1. cubic SrF₂(111)/hexagonal WN(10-10) interface: r²SCAN+rVV10 (remark: this method missed its lab check) ion-clamped dielectric constant of the film perpendicular to its plane 2.18